Simulation summary

H-covered AlN(000-1) surface, reaction AlCH3(g) + H* → AlH(CH3)* (insertion in a surface bond) at a surface N atom, H on 75% of the outermost-layer atoms, 1.00 nm² cell / r²SCAN+rVV10 (remark: its k-points omit Γ, so the gap may be too wide) / pre-reaction HOMO level of the slab relative to E_vac: -4.28 eV / lowest unoccupied eigenvalue of the slab prior to the step (E_vac = 0): -0.69 eV
bare InP (110) surface, reaction In(CH3)3(g) → In(CH3)2* + CH3* (dissociative adsorption; In(CH3)2 goes to the P atom and CH3 to the In atom) at two bonded surface atoms (bare In and bare P), cell area 1.47 nm² / r²SCAN+rVV10 (remark: its k-points omit Γ, so the gap may be too wide) / pre-reaction HOMO level of the slab relative to E_vac: -5.61 eV / lowest unoccupied eigenvalue of the slab prior to the step (E_vac = 0): -3.66 eV